Computed values

According to rev-vdW-DF2, the (110) surface of La5As4Bi (I4/mmm) (12.4 Å film) has a density of states N(E) averaged over approximately EF ± 0.2 eV of 0.100 states/eV per atom.
At the B1WC level, a neutral Al-on-As antisite defect (Al_As) (site 1 of 6) in In2Al5As6Sb (Cm, No. 8) (42-atom cell) (remark: doubtful: the moment doesn't fit the electron count, so bands are partly filled on this k-mesh) shows a calculated largest spacing between adjacent energy levels near the Fermi level of 0.332 eV, a calculated E_gap (HOMO-LUMO) of 0.000 eV, a net magnetic moment of the simulation cell (spin only) of 1.001 Bohr magnetons and a largest atomic spin magnetic moment of 0.125 Bohr magnetons.
According to r2SCAN, the (110) surface of K2OsBr6 (C2/m, No. 12) (5.9 Å film) has an ionization potential (IP) of 5.5 eV.
At the GAM level, a neutral Sc-on-Ca antisite defect (Sc_Ca) in CaScSb (P4/nmm, No. 129) (24-atom cell) shows a density of states N(E) averaged over approximately EF ± 0.4 eV of 0.979 states/eV per atom.
At the AM05 level, a neutral Sn self-interstitial (Sn_i) in SnZrGe2O7 (C2, No. 5) (33-atom cell, from the pure elements) (remark: doubtful: it includes the strain energy of another functional's geometry) shows an E_f of 3.1 eV.
At the r2SCAN level, a neutral Ta-on-Li antisite defect (Ta_Li) in LiSr3TaO6 (R-3c, No. 167) (44-atom cell) shows a net magnetic moment of the simulation cell (spin only) of 1.998 Bohr magnetons and a largest atomic spin magnetic moment of 0.896 Bohr magnetons.
According to PBEsol, a neutral Y monovacancy (V_Y) in scheelite LiYF4 (24-atom cell, from the pure elements) (remark: doubtful: the cell, or its vacuum, may be too small for this result) has an E_f of 19.7 eV.
At the HSE06+D3(BJ) level, a freestanding sheet of Hf3TiS3Se5 (Pm, No. 6) (1 layer) (remark: doubtful: it includes the strain energy of another functional's geometry) shows an E_f of -1.4 eV atom⁻¹.
At the PBEsol level, the (010) surface of SbAlTe3 (P2_1/m, No. 11) (6.1 Å film) shows an electron affinity of 4.4 eV.
At the PBEsol level, a neutral O vacancy (site 6 of 7) in BaCuP2O7 (P-1) (44-atom cell, from the pure elements) shows an E_f of 4.1 eV.
At the r2SCAN level, P substituting for O (P_O) (site 2 of 3) in Sr2SnO4 (P4_2/ncm, No. 138) (1 in 16) shows a unit cell dimension a of 5.995 Å, a cell parameter along the c axis of 12.35 Å, an average distance from the dopant site to its 2 nearest neighbors of 2.431 Å and a per-atom volume change ΔV/V0 of 6.582 %.
According to r²SCAN+SOC, the (0001) surface of Pd3AuSn2Sb6 (R-3, No. 148) (11.3 Å film) has a density of states N(E) averaged over approximately EF ± 0.2 eV of 0.420 states/eV per atom.
At the r²SCAN+rVV10+SOC level, In substituting for W (In_W) in NbWTe4 (P-3m1, No. 164) (1 in 6) shows a density of states N(E) averaged over approximately EF ± 0.4 eV of 0.615 states/eV per atom.
At the LDA level, the (11-20) surface of FeCo7 (P-6m2, No. 187) (6.1 Å film) shows a total magnetic moment per atom of 1.9 μ_B/atom.
According to r2SCAN, a neutral Ga vacancy (4-fold site) in Sr3Zn8Ga3 (C2/m) (28-atom cell) has a density of states N(E) averaged over approximately EF ± 0.4 eV of 0.406 states/eV per atom.
According to PBEsol, a neutral Li monovacancy (V_Li) (4-fold site) in Li3Tl2Br5 (C2/m, No. 12) (30-atom cell, from the pure elements) has an E_f of 3.6 eV.
At the HSE06 level, the (100) surface of LaPdSn2 (Cmcm) (9.0 Å film) shows a density of states N(E) averaged over approximately EF ± 0.2 eV of 0.399 states/eV per atom.
According to TM, RuIr2 (Immm, No. 71) has a density of states N(E) averaged over approximately EF ± 0.4 eV of 0.906 states/eV per atom.
According to HSE06, the (0001) surface of Mg3V2O8 (R-3m, No. 166) (13.7 Å film) has a surface energy σ of 1.7 J/m^2.
According to MACE-MPA-0 (machine-learned potential), Pb substituting for In (Pb_In) (11-fold site) in BaAu4In6 (P-6m2, No. 187) (1 in 18) has an energy of substitution of 0.3 eV.
At the r²SCAN+D3(BJ)-ATM level, O substituting for N (O_N) in a sheet of AlB2N3 (16.7% O) shows a net magnetic moment of the simulation cell (spin only) of 1 Bohr magnetons and a largest atomic spin magnetic moment of 0.119 Bohr magnetons.
According to HISS, Ge substituting for Al (Ge_Al) in a sheet of MgAl2Se4 (1 in 8) (remark: doubtful) has a calculated largest spacing between adjacent energy levels near the Fermi level of 0.441 eV, a net magnetic moment of the simulation cell (spin only) of 0.500 Bohr magnetons and a largest atomic spin magnetic moment of 0.093 Bohr magnetons.
According to r²SCAN+rVV10, Mn substituting for Ag in RbKAg2Te2 (P-3m1) (1 in 8) has an energy of substitution of 0.9 eV.
At the r²SCAN+SOC level, the (110) surface of Hf2RuZn (P4/mmm, No. 123) (6.8 Å film) (remark: doubtful) shows a density of states N(E) averaged over approximately EF ± 0.2 eV of 0.685 states/eV per atom.
According to TM, a neutral Ni-on-Co antisite defect (Ni_Co) in NiCo2Te4 (I4_1/amd, No. 141) (28-atom cell, from the pure elements) (remark: doubtful: it includes the strain energy of another functional's geometry) has an E_f of 0.0 eV.
At the PET-OMat-S (machine-learned potential) level, WRh3Al2 (P4/mmm) shows a bulk modulus K of 225 GPa.
According to PBEsol, the (100) surface of Zr2AuC (Cmcm, No. 63) (6.5 Å film) has a calculated band gap Eg of 0.0 eV.
According to HSE06, a neutral Cd-on-Pb antisite defect (Cd_Pb) (site 3 of 4) in Pb4Cd3S7 (Cm, No. 8) (42-atom cell, from the pure elements) (remark: doubtful: it includes the strain energy of another functional's geometry) has an E_f of -0.1 eV.
According to MACE-MPA-0 (machine-learned potential), Ti2Ta2NbRu5 (P4/mmm) has an elastic modulus C44 of 43.23 GPa, an isotropic Poisson ratio (VRH) of 0.362, a vL (polycrystal) of 5.145 km s⁻¹, an aggregate shear-wave velocity VS of 2.392 km s⁻¹ and a Debye temperature derived from elastic moduli of 321.5 K.
According to r2SCAN, ordered Al1.5Ga0.5Se3 (Cm, No. 8) has an electron effective mass m* of 0.42 m_e.
At the TASK level, L12 NbRu3 (Pm-3m) shows a density of states N(E) averaged over approximately EF ± 0.4 eV of 1.003 states/eV per atom.
At the r2SCAN level, vanadium substituting for Nb (site 2 of 2) in Nb2W2S5Te3 (P3m1, No. 156) (1 in 6) (remark: doubtful) shows a net magnetic moment of the simulation cell (spin only) of 0.055 Bohr magnetons.